DFT results

(110) Heusler AlCu2Ti surface, slab thickness = 4.2 Å by r2SCAN -> E_vac − E_F 4.35 eV
SmTiGe (I4/mmm), (100) surface, 4.0 Å film by PBEsol -> near-Fermi-level density of states (DOS, window half-width ≈ 0.2 eV) 3.702 states/eV per atom, spin polarisation near the Fermi level 83.75 %, highest spin magnetic moment among all atomic sites 5.728 μB
AlInPAs (No. 24), Sn on the Al site, 1 of 8 replaced by r2SCAN+D3(BJ)-ATM -> substitutional energy 2.20 eV
(100) RuTiSi surface (No. 62), slab thickness = 9.0 Å by HISS (remark: doubtful: it includes the strain energy of another functional's geometry) -> γ_surf 3.17 J/m2
MgZnSe2 (Pna21) by PET-OMat-S (machine-learned potential) -> cell volume per atom 25.3 Å3/atom
Ni3In (P63/mmc), Si substituting for In, 1 in 6 by r2SCAN (remark: doubtful) -> total magnetic moment per cell 3.817 μB
Sc4Y (No. 139) by HSE06 -> calculated band gap 0.00 eV
Ga2In3P4As (No. 119), Cd on the In site (next to 2 As and 2 P), 1 of 9 replaced by r2SCAN+rVV10 -> substitutional energy 1.04 eV
Mo2NbSSe5 (No. 8), two-dimensional (2D) nanosheet, 1L by r2SCAN+rVV10 -> E_vac − E_F 5.64 eV
InGa5Te4S2 (Cm), sheet, 1 layer by r2SCAN+D3(BJ) (remark: doubtful) -> ionisation energy 5.56 eV
(010) B3PAsSb surface (No. 8), slab thickness = 6.8 Å by r2SCAN -> ionisation energy 5.51 eV
MgZrZn2 (Fm-3m), (110) surface, 20.7 Å film by PBEsol -> E_vac − E_F 4.36 eV